{"formula": "amorphous Al45Y24Si19Hf12 oxynitride with 19% N", "xc": "r2SCAN+rVV10", "remark": "a learned potential made the glass; this method failed its lab check; its conductivities tend to be low", "Allen-Feldman thermal conductivity (100 K) [W/(m K)]": 0.407, "Allen-Feldman thermal conductivity (150 K) [W/(m K)]": 0.591, "Allen-Feldman thermal conductivity (200 K) [W/(m K)]": 0.727, "Allen-Feldman thermal conductivity (250 K) [W/(m K)]": 0.827, "Allen-Feldman thermal conductivity (400 K) [W/(m K)]": 0.996, "Allen-Feldman thermal conductivity (500 K) [W/(m K)]": 1.05}
{"formula": "amorphous Sb24Te28Se28S20 (at.%)", "xc": "r2SCAN+rVV10", "remark": "a learned potential made the glass; this method failed its lab check; its conductivities tend to be low", "Allen-Feldman thermal conductivity (600 K) [W/(m K)]": 0.149}
{"formula": "amorphous Ge27As23Se31S19 (at.%)", "xc": "r2SCAN+rVV10", "remark": "a learned potential made the glass; this method failed its lab check; its conductivities tend to be low", "Allen-Feldman thermal conductivity (600 K) [W/(m K)]": 0.169}
{"formula": "amorphous ZrO2–SiO2 (59 mol% ZrO2, 41 mol% SiO2)", "xc": "r2SCAN+rVV10", "remark": "a learned potential made the glass; this method failed its lab check; its conductivities tend to be low", "Allen-Feldman thermal conductivity (100 K) [W/(m K)]": 0.410, "Allen-Feldman thermal conductivity (150 K) [W/(m K)]": 0.566, "Allen-Feldman thermal conductivity (200 K) [W/(m K)]": 0.676, "Allen-Feldman thermal conductivity (250 K) [W/(m K)]": 0.754, "Allen-Feldman thermal conductivity (400 K) [W/(m K)]": 0.887, "Allen-Feldman thermal conductivity (500 K) [W/(m K)]": 0.932}
{"formula": "amorphous Si51H49 (1.983 g/cc)", "xc": "r2SCAN+rVV10", "remark": "a learned potential made the glass; this method failed its lab check; its conductivities tend to be low", "Allen-Feldman thermal conductivity (100 K) [W/(m K)]": 0.329, "Allen-Feldman thermal conductivity (150 K) [W/(m K)]": 0.416, "Allen-Feldman thermal conductivity (200 K) [W/(m K)]": 0.475, "Allen-Feldman thermal conductivity (250 K) [W/(m K)]": 0.517, "Allen-Feldman thermal conductivity (400 K) [W/(m K)]": 0.585, "Allen-Feldman thermal conductivity (500 K) [W/(m K)]": 0.606}
{"formula": "amorphous (SiO2)0.58(BaO)0.26(ZrO2)0.16", "xc": "r2SCAN+rVV10", "remark": "a learned potential made the glass; this method failed its lab check; its conductivities tend to be low", "Allen-Feldman thermal conductivity (100 K) [W/(m K)]": 0.318, "Allen-Feldman thermal conductivity (150 K) [W/(m K)]": 0.411, "Allen-Feldman thermal conductivity (200 K) [W/(m K)]": 0.473, "Allen-Feldman thermal conductivity (250 K) [W/(m K)]": 0.518, "Allen-Feldman thermal conductivity (400 K) [W/(m K)]": 0.599, "Allen-Feldman thermal conductivity (500 K) [W/(m K)]": 0.629}
{"formula": "amorphous Al50Hf39Sc11 oxynitride with 47% N", "xc": "r2SCAN+rVV10", "remark": "a learned potential made the glass; this method failed its lab check; its conductivities tend to be low", "Allen-Feldman thermal conductivity (600 K) [W/(m K)]": 1.03}
{"formula": "amorphous (Al2O3)0.639(MgO)0.361", "xc": "r2SCAN+rVV10", "remark": "a learned potential made the glass; this method failed its lab check; its conductivities tend to be low", "Allen-Feldman thermal conductivity (600 K) [W/(m K)]": 1.84}
{"formula": "amorphous ZnO–In2O3 (71.8 mol% ZnO, 28.2 mol% In2O3)", "xc": "r2SCAN+rVV10", "remark": "a learned potential made the glass; this method failed its lab check; its conductivities tend to be low", "Allen-Feldman thermal conductivity (100 K) [W/(m K)]": 0.459, "Allen-Feldman thermal conductivity (150 K) [W/(m K)]": 0.591, "Allen-Feldman thermal conductivity (200 K) [W/(m K)]": 0.679, "Allen-Feldman thermal conductivity (250 K) [W/(m K)]": 0.738, "Allen-Feldman thermal conductivity (400 K) [W/(m K)]": 0.826, "Allen-Feldman thermal conductivity (500 K) [W/(m K)]": 0.851}
{"formula": "amorphous As11Te28Se61 (at.%)", "xc": "r2SCAN+rVV10", "remark": "a learned potential made the glass; this method failed its lab check; its conductivities tend to be low", "Allen-Feldman thermal conductivity (600 K) [W/(m K)]": 0.139}
{"formula": "amorphous Si91Mg9 oxynitride with 82% N", "xc": "r2SCAN+rVV10", "remark": "a learned potential made the glass; this method failed its lab check; its conductivities tend to be low", "Allen-Feldman thermal conductivity (100 K) [W/(m K)]": 0.488, "Allen-Feldman thermal conductivity (150 K) [W/(m K)]": 0.788, "Allen-Feldman thermal conductivity (200 K) [W/(m K)]": 1.02, "Allen-Feldman thermal conductivity (250 K) [W/(m K)]": 1.19, "Allen-Feldman thermal conductivity (400 K) [W/(m K)]": 1.50, "Allen-Feldman thermal conductivity (500 K) [W/(m K)]": 1.60}
{"formula": "amorphous Si87K13 oxide", "xc": "r2SCAN+rVV10", "remark": "a learned potential made the glass; this method failed its lab check; its conductivities tend to be low", "Allen-Feldman thermal conductivity (600 K) [W/(m K)]": 0.970}
{"formula": "amorphous (ZrO2)0.4(HfO2)0.286(La2O3)0.143(TiO2)0.171", "xc": "r2SCAN+rVV10", "remark": "a learned potential made the glass; this method failed its lab check; its conductivities tend to be low", "Allen-Feldman thermal conductivity (100 K) [W/(m K)]": 0.408, "Allen-Feldman thermal conductivity (150 K) [W/(m K)]": 0.570, "Allen-Feldman thermal conductivity (200 K) [W/(m K)]": 0.689, "Allen-Feldman thermal conductivity (250 K) [W/(m K)]": 0.773, "Allen-Feldman thermal conductivity (400 K) [W/(m K)]": 0.906, "Allen-Feldman thermal conductivity (500 K) [W/(m K)]": 0.946}
{"formula": "amorphous Ge50Se30Te20", "xc": "r2SCAN+rVV10", "remark": "a learned potential made the glass; this method failed its lab check; its conductivities tend to be low", "Allen-Feldman thermal conductivity (100 K) [W/(m K)]": 0.166, "Allen-Feldman thermal conductivity (150 K) [W/(m K)]": 0.176, "Allen-Feldman thermal conductivity (200 K) [W/(m K)]": 0.180, "Allen-Feldman thermal conductivity (250 K) [W/(m K)]": 0.182, "Allen-Feldman thermal conductivity (400 K) [W/(m K)]": 0.184, "Allen-Feldman thermal conductivity (500 K) [W/(m K)]": 0.185}
{"formula": "amorphous Ge44As8Te17Se31 (at.%)", "xc": "r2SCAN+rVV10", "remark": "a learned potential made the glass; this method failed its lab check; its conductivities tend to be low", "Allen-Feldman thermal conductivity (600 K) [W/(m K)]": 0.184}
{"formula": "amorphous As16Ge14Se70", "xc": "r2SCAN+rVV10", "remark": "a learned potential made the glass; this method failed its lab check; its conductivities tend to be low", "Allen-Feldman thermal conductivity (100 K) [W/(m K)]": 0.129, "Allen-Feldman thermal conductivity (150 K) [W/(m K)]": 0.136, "Allen-Feldman thermal conductivity (200 K) [W/(m K)]": 0.140, "Allen-Feldman thermal conductivity (250 K) [W/(m K)]": 0.142, "Allen-Feldman thermal conductivity (400 K) [W/(m K)]": 0.144, "Allen-Feldman thermal conductivity (500 K) [W/(m K)]": 0.144}
{"formula": "amorphous (La2O3)0.59(Nb2O5)0.41", "xc": "r2SCAN+rVV10", "remark": "a learned potential made the glass; this method failed its lab check; its conductivities tend to be low", "Allen-Feldman thermal conductivity (600 K) [W/(m K)]": 0.792}
{"formula": "amorphous (ZrO2)0.95(SrO)0.05", "xc": "r2SCAN+rVV10", "remark": "a learned potential made the glass; this method failed its lab check; its conductivities tend to be low", "Allen-Feldman thermal conductivity (600 K) [W/(m K)]": 1.20}
{"formula": "amorphous Sb35Ge13Se27Te25", "xc": "r2SCAN+rVV10", "remark": "a learned potential made the glass; this method failed its lab check; its conductivities tend to be low", "Allen-Feldman thermal conductivity (100 K) [W/(m K)]": 0.146, "Allen-Feldman thermal conductivity (150 K) [W/(m K)]": 0.153, "Allen-Feldman thermal conductivity (200 K) [W/(m K)]": 0.156, "Allen-Feldman thermal conductivity (250 K) [W/(m K)]": 0.157, "Allen-Feldman thermal conductivity (400 K) [W/(m K)]": 0.158, "Allen-Feldman thermal conductivity (500 K) [W/(m K)]": 0.159}
{"formula": "amorphous Si oxynitride with 66% N", "xc": "r2SCAN+rVV10", "remark": "a learned potential made the glass; this method failed its lab check; its conductivities tend to be low", "Allen-Feldman thermal conductivity (100 K) [W/(m K)]": 0.471, "Allen-Feldman thermal conductivity (150 K) [W/(m K)]": 0.760, "Allen-Feldman thermal conductivity (200 K) [W/(m K)]": 0.986, "Allen-Feldman thermal conductivity (250 K) [W/(m K)]": 1.16, "Allen-Feldman thermal conductivity (400 K) [W/(m K)]": 1.47, "Allen-Feldman thermal conductivity (500 K) [W/(m K)]": 1.58}
{"formula": "amorphous (Ta2O5)0.59(Y2O3)0.22(Al2O3)0.19", "xc": "r2SCAN+rVV10", "remark": "a learned potential made the glass; this method failed its lab check; its conductivities tend to be low", "Allen-Feldman thermal conductivity (600 K) [W/(m K)]": 0.865}
{"formula": "amorphous (SnO2)0.747(In2O3)0.099(WO3)0.088(ZnO)0.066", "xc": "r2SCAN+rVV10", "remark": "a learned potential made the glass; this method failed its lab check; its conductivities tend to be low", "Allen-Feldman thermal conductivity (600 K) [W/(m K)]": 0.878}
{"formula": "amorphous SnO2–In2O3–ZnO (69.1 mol% SnO2, 21.2 mol% In2O3, 9.7 mol% ZnO)", "xc": "r2SCAN+rVV10", "remark": "a learned potential made the glass; this method failed its lab check; its conductivities tend to be low", "Allen-Feldman thermal conductivity (100 K) [W/(m K)]": 0.448, "Allen-Feldman thermal conductivity (150 K) [W/(m K)]": 0.592, "Allen-Feldman thermal conductivity (200 K) [W/(m K)]": 0.692, "Allen-Feldman thermal conductivity (250 K) [W/(m K)]": 0.761, "Allen-Feldman thermal conductivity (400 K) [W/(m K)]": 0.869, "Allen-Feldman thermal conductivity (500 K) [W/(m K)]": 0.902}
{"formula": "amorphous TiO2–TeO2 (57 mol% TiO2, 43 mol% TeO2)", "xc": "r2SCAN+rVV10", "remark": "a learned potential made the glass; this method failed its lab check; its conductivities tend to be low", "Allen-Feldman thermal conductivity (100 K) [W/(m K)]": 0.360, "Allen-Feldman thermal conductivity (150 K) [W/(m K)]": 0.506, "Allen-Feldman thermal conductivity (200 K) [W/(m K)]": 0.613, "Allen-Feldman thermal conductivity (250 K) [W/(m K)]": 0.692, "Allen-Feldman thermal conductivity (400 K) [W/(m K)]": 0.822, "Allen-Feldman thermal conductivity (500 K) [W/(m K)]": 0.864}
{"formula": "amorphous Ga36Sn24In20Zn20 oxide", "xc": "r2SCAN+rVV10", "remark": "a learned potential made the glass; this method failed its lab check; its conductivities tend to be low", "Allen-Feldman thermal conductivity (100 K) [W/(m K)]": 0.447, "Allen-Feldman thermal conductivity (150 K) [W/(m K)]": 0.587, "Allen-Feldman thermal conductivity (200 K) [W/(m K)]": 0.683, "Allen-Feldman thermal conductivity (250 K) [W/(m K)]": 0.749, "Allen-Feldman thermal conductivity (400 K) [W/(m K)]": 0.853, "Allen-Feldman thermal conductivity (500 K) [W/(m K)]": 0.884}
{"formula": "amorphous (ZrO2)0.683(Ta2O5)0.162(SiO2)0.12(Nb2O5)0.036", "xc": "r2SCAN+rVV10", "remark": "a learned potential made the glass; this method failed its lab check; its conductivities tend to be low", "Allen-Feldman thermal conductivity (600 K) [W/(m K)]": 0.986}
{"formula": "amorphous Zn42Sn31Zr22In5 oxide", "xc": "r2SCAN+rVV10", "remark": "a learned potential made the glass; this method failed its lab check; its conductivities tend to be low", "Allen-Feldman thermal conductivity (600 K) [W/(m K)]": 0.997}
{"formula": "amorphous (Al2O3)0.389(SiO2)0.319(CaO)0.292", "xc": "r2SCAN+rVV10", "remark": "a learned potential made the glass; this method failed its lab check; its conductivities tend to be low", "Allen-Feldman thermal conductivity (600 K) [W/(m K)]": 1.23}
{"formula": "amorphous Si0.58Al0.33Sr0.09O1.12N0.42", "xc": "r2SCAN+rVV10", "remark": "a learned potential made the glass; this method failed its lab check; its conductivities tend to be low", "Allen-Feldman thermal conductivity (100 K) [W/(m K)]": 0.445, "Allen-Feldman thermal conductivity (150 K) [W/(m K)]": 0.666, "Allen-Feldman thermal conductivity (200 K) [W/(m K)]": 0.827, "Allen-Feldman thermal conductivity (250 K) [W/(m K)]": 0.945, "Allen-Feldman thermal conductivity (400 K) [W/(m K)]": 1.15, "Allen-Feldman thermal conductivity (500 K) [W/(m K)]": 1.22}
{"formula": "amorphous SnO2–ZnO (63 mol% SnO2, 37 mol% ZnO)", "xc": "r2SCAN+rVV10", "remark": "a learned potential made the glass; this method failed its lab check; its conductivities tend to be low", "Allen-Feldman thermal conductivity (600 K) [W/(m K)]": 0.915}
{"formula": "amorphous Si83Li17 oxide", "xc": "r2SCAN+rVV10", "remark": "a learned potential made the glass; this method failed its lab check; its conductivities tend to be low", "Allen-Feldman thermal conductivity (600 K) [W/(m K)]": 1.14}
{"formula": "amorphous (HfO2)0.765(La2O3)0.185(Ta2O5)0.049", "xc": "r2SCAN+rVV10", "remark": "a learned potential made the glass; this method failed its lab check; its conductivities tend to be low", "Allen-Feldman thermal conductivity (100 K) [W/(m K)]": 0.399, "Allen-Feldman thermal conductivity (150 K) [W/(m K)]": 0.538, "Allen-Feldman thermal conductivity (200 K) [W/(m K)]": 0.640, "Allen-Feldman thermal conductivity (250 K) [W/(m K)]": 0.713, "Allen-Feldman thermal conductivity (400 K) [W/(m K)]": 0.828, "Allen-Feldman thermal conductivity (500 K) [W/(m K)]": 0.863}